Computed values

ZnKN₃O₆ (space group R3, rhombohedral) by BEEF-vdW -> average volume per atom 13.3 Å3/atom
InAlBaPo₄ (space group P4₂22, tetragonal) by LDA -> m_h* (harmonic average over directions) 0.195 m0
Hf2VS5Te (space group P3m1), on the lattice of Hf2TaS5Te by r2SCAN+rVV10 -> mean NN distance 2.530 angstrom, average distance from the V site to its 6 nearest neighbors 2.443 angstrom
Sn8Se5STe2 (space group F222) by r2SCAN -> density ρ 6.002 g/cm^3, mean NN distance 2.992 angstrom, length of lattice vector a 8.569 angstrom, lattice parameter b 12.18 angstrom, cell length c 17.31 angstrom, average distance from the Sn site to its 6 nearest neighbors 3.046 angstrom
intermetallic Lu₃ZrRu₄ (space group C2/m, monoclinic) by BEEF-vdW (remark: doubtful: it includes the strain energy of another functional's geometry) -> ΔE_f -0.50 eV/atom
intermetallic AuAg₄ (space group I4/m, tetragonal) by LDA (remark: without LO-TO splitting) -> highest Γ-point phonon frequency 184 1/cm
Mo₃Sb₇ (molybdenum antimonide) (space group Im3̄m, cubic), uniaxial strain ∥ [001]: -2% by r2SCAN -> average volume per atom 22.1 Å3/atom
intermetallic Nb₆MnMg (space group Pm3̄, cubic), uniaxially strained by -2.4% along [111], zero transverse strain by PBEsol -> density of states within about 0.2 eV of the Fermi energy 0.711 states/eV per atom, strain energy 6.914 meV/atom, axial stress under uniaxial loading (tensile positive) -5.695 GPa
SrLi₂InGe (strontium lithium indium germanide) (space group I4mm, tetragonal) by r2SCAN -> density ρ 4.013 g/cm^3, mean NN distance 2.781 angstrom, length of lattice vector a 4.580 angstrom, cell length c 11.40 angstrom, average distance from the Li site to its 8 nearest neighbors 3.003 angstrom
intermetallic Ni₂AuSn₄ (space group R3̄m, rhombohedral) by PET-OMat-S (machine-learned potential) -> average volume per atom 20.3 Å3/atom
C₃₀H₃₆Br₂N₂S₄ (space group P1̄, triclinic) by TM -> m_h* (harmonic average over directions) 4.711 m0
intermetallic Ti₁₀Zn₈InGa (space group I4/mmm, tetragonal) by r2SCAN -> calculated band gap 0.00 eV